First-principles data

monoclinic Ba2GeNAs in P2_1/m, monoclinic, (010) slab, 6.3 Å thick film | HSE06 | electron affinity: 2.3 eV
tetragonal GaNiFe2 in I4/mmm, tetragonal | r²SCAN | density of states within about 0.4 eV of the Fermi level: 0.733 states/eV per atom | spin polarisation near the Fermi level: -55.10 % | largest spin moment on one atom: 2.621 μB
monoclinic hafnium tritelluride in P2_1/m, monoclinic, Bi_Hf defect, site fraction 1/8 | rVV10 | substitution energy: 2.8 eV
Mg8La, (110) film, about 14 Å thick ({100} on the underlying cubic axes), with Cd for the outermost Mg | WC | calculated band gap: 0.0 eV
orthorhombic Sn3Au3K in Pmmn, orthorhombic, (100) slab, 9.3 Å thick film | HSE12s | work function: 3.9 eV
Ca3MgAg2 in P4/mmm | PBEsol (remark: without LO-TO splitting) | highest zone-center phonon: 201 cm-1
Hf3TaSe4Te4 in Cm | r²SCAN+D3(BJ) | formation energy: -1.1 eV/atom
RbSnCl3 in Amm2, (010) surface, 7.6 Å film | HISS (remark: doubtful: the cells may differ in a second way, such as a distortion that only some of them made, so their differences needn't come from the stated change) | calculated smallest direct gap: 3.962 eV
orthorhombic Cu2MgSiSe4 in Pmn2_1, orthorhombic, S_Se defect (site 1 of 3), site fraction 1/16 | HSE06 | substitution energy: -0.3 eV
rhombohedral MnSc2MgO6 in R-3, rhombohedral, (11-20) slab, 5.3 Å thick film | HSE06 | largest spin moment on one atom: 2.650 μB
Mn2Ge, thin film exposing the (10-10) face, ca. 14 Å thick, outermost manganese exchanged for nickel | PBEsol | mean distance to the nearest neighbour: 2.392 Å | height between the outermost atoms: 13.17 Å | distance from a replaced site to the nearest atom of the rest of the film: 2.264 Å
orthorhombic Ni4Zr3Si4 in Immm, orthorhombic, v_Zr^{0} defect (12-fold site), 33 atoms/cell | PBEsol | density of states within about 0.4 eV of the Fermi level: 0.522 states/eV per atom
tetragonal Al4Ir5Mo in P4/mmm, tetragonal, Al_Mo^{0} defect, 40 atoms/cell | r²SCAN | mean outward shift of the defect site's first shell of neighbours: -0.004 Å | largest shift of a host atom: 0.033 Å
orthorhombic barium zincate in Pna2_1, orthorhombic, (010) slab, 7.3 Å thick film | HSE06 | calculated smallest direct gap: 3.557 eV
cubic perovskite YbCsBr3, I_Br defect, site fraction 1/24 | HSEsol (remark: 4f levels left out) | calculated widest gap near the Fermi level: 5.345 eV | calculated gap between filled and empty levels: 5.345 eV
trigonal SnSrGe in P3m1, trigonal, In_Sn defect, site fraction 1/9 | HSE06 (remark: doubtful: it includes the strain energy of another functional's geometry) | substitution energy: 0.0 eV
rhombohedral SnInPd4Mn2 in R-3m, rhombohedral, Sn_Mn^{0} defect, 32 atoms/cell | r²SCAN | density of states within about 0.4 eV of the Fermi level: 0.362 states/eV per atom | spin polarisation near the Fermi level: -18.94 % | net spin moment of the cell: 30.06 μB | largest spin moment on one atom: 4.125 μB
Zn2Hg2SSeTe2 in Pmm2 | r²SCANh | calculated band gap: 0.6 eV
monoclinic ordered In0.5Ga0.5S in C2/c, monoclinic | HSE06 | formation energy: -0.6 eV/atom
ZnAgHf, thin film exposing the (10-10) face, approximately 13 Å thick, indexed in the unit cell of the ordered structure | PBEsol | density of states within about 0.2 eV of the Fermi level: 0.764 states/eV per atom
Sr2Bi2O2S3 in C2/m | MACE-MPA-0 (machine-learned potential) | formation energy: -1.6 eV/atom
tetragonal dihafnium silicide in I4/mcm, tetragonal, Mg_Si defect, site fraction 1/8 | LDA | density of states within about 0.4 eV of the Fermi level: 0.618 states/eV per atom
cubic ordered Ba0.5Sr0.5Mg2 in F-43m, cubic, v_Sr^{0} defect, 24 atoms/cell | PBEsol | density of states within about 0.4 eV of the Fermi level: 0.849 states/eV per atom
monoclinic TlYP2Se6 in P2_1, monoclinic, v_Se^{0} defect (site 2 of 6), 40 atoms per supercell, pure elements as reference | PET-OMAD-S (machine-learned potential) | formation energy: 0.7 eV